{"formula": "gas-phase protolysis Al(CH3CH(CH3)O)(CH3)2 + HCOOH → Al(HCOO)(CH3)2 + CH3CH(CH3)OH", "xc": "r2SCAN-D4//ωB97X-D3(BJ)", "Δ_rH(298 K) [kJ/mol]": -68.6}
{"formula": "gas-phase reaction Si(OMe)3(OiPr) → SiH(OMe)3 + Me2CO", "xc": "CCSD(T)//PBE0-D3(BJ)", "remark": "not checked against measurements", "ΔH_rxn at 298 K [kJ/mol]": 175.7}
{"formula": "gas-phase proton-transfer reaction MoOCl4 + HCOOH → MoO(HCOO)Cl3 + HCl", "xc": "CCSD(T)//ωB97X-D3(BJ)", "remark": "the same calculation in ωB97M-V missed its lab check on transition metals' reaction enthalpies", "Δ_rH(298 K) [kJ/mol]": -5.1}
{"formula": "gas-phase reaction Al(CH3O)(CH3)2 → Al(CH3O)(CH3) + CH3", "xc": "r2SCAN+rVV10//PBE0-D3(BJ)", "remark": "not checked against measurements", "Δ_rH(298 K) [kJ/mol]": 319.8}
{"formula": "gas-phase reaction GaBr3 + H2S → GaBr2(SH) + HBr", "xc": "PBE0-D3(BJ)", "remark": "not checked against measurements", "ΔH_rxn at 298 K [kJ/mol]": 26.9, "ΔS_rxn at 298 K and 1 bar [J/(mol K)]": 7}
{"formula": "gas-phase reaction Al(CH3CH(CH2)CH3)2(acac) → Al(CH3CH(CH2)CH3)(acac)(CH3) + CH3CHCH2", "case": "acac: acetylacetonate", "xc": "r2SCAN-D4//PBE0-D3(BJ)", "remark": "not checked against measurements", "Δ_rH(298 K) [kJ/mol]": 79.0}
{"formula": "gas-phase reaction Y(NMe2)3 + NH3 → Y(NH2)(NMe2)2 + HNMe2", "xc": "ωB97M-V//PBE0-D3(BJ)", "remark": "not checked against measurements", "ΔH_rxn at 298 K [kJ/mol]": -5.2, "reaction free energy at 298 K and 1 bar [kJ/mol]": -12, "reaction free energy at 500 K and 1 bar [kJ/mol]": -18, "reaction free energy at 700 K and 1 bar [kJ/mol]": -24}
{"formula": "gas-phase reaction Al(N(CH3)2)2I → Al(N(CH3)2)I + N(CH3)2", "xc": "CCSD(T)//PBE0-D3(BJ)", "remark": "not checked against measurements", "Δ_rH(298 K) [kJ/mol]": 378.6}
{"formula": "the gas-phase reaction SiMe2(OMe)2 + H2O → SiMe2(OH)(OMe) + MeOH", "xc": "r2SCAN-D4//PBE0-D3(BJ)", "remark": "not checked against measurements", "ΔH_rxn at 298 K [kJ/mol]": 3.5}
{"formula": "gas-phase reaction MoO2Br2 + cyclo[NHSiH2NHSiH2] → MoO2(NHSiH2NHSiH2Br)Br", "case": "second reactant: a molecular model of a silazane ring of two Si; surface modeled: silicon nitride", "xc": "r2SCAN-D4//ωB97X-D3(BJ)", "remark": "not checked against measurements; the new group bends back onto the metal, which a surface may not allow; a structure keeps a stray imaginary mode", "Δ_rH(298 K) [kJ/mol]": -96.8}
{"formula": "ligand-exchange pathway from Co(CH2CHCH2)(CO)3 + SiH2Cl2 to CoH(CO)3 + SiHCl2CH2CHCH2 in the gas phase", "xc": "r2SCAN-D4//ωB97X-D3(BJ)", "remark": "not checked against measurements", "Δ_rH(298 K) [kJ/mol]": 79.6}
{"formula": "gas-phase reaction InMe2(dmp) + H2O → InMe2(OH) + NMe2Pr", "case": "dmp: 3-dimethylaminopropyl", "xc": "ωB97M(2)//PBE0-D3(BJ)", "remark": "not checked against measurements", "ΔH_rxn at 298 K [kJ/mol]": 0.7}
{"formula": "gas-phase reaction AlBr3 + HF → AlFBr2 + HBr", "xc": "CCSD(T)//PBE0-D3(BJ)", "ΔH_rxn at 298 K [kJ/mol]": -25.1}
{"formula": "gas-phase reaction SiH2Cl2 + NH3 → SiH2Cl(NH2) + HCl", "xc": "r2SCAN-D4//PBE0-D3(BJ)", "ΔH_rxn at 298 K [kJ/mol]": 28.9}
{"formula": "gas-phase reaction Sc(dmap)3 + H2O → Sc(OH)(dmap)2 + Hdmap", "case": "dmap: 1-dimethylamino-2-propoxo", "xc": "r2SCAN-D4//PBE0-D3(BJ)", "remark": "not checked against measurements", "ΔH_rxn at 298 K [kJ/mol]": 9.6}
{"formula": "gas-phase abstraction Si(CH3)3(N(CH3)2) + CH3 → Si(CH3)3(N(CH2)(CH3)) + CH4", "xc": "CCSD(T)//ωB97X-D3(BJ)", "Δ_rH(298 K) [kJ/mol]": -56.4}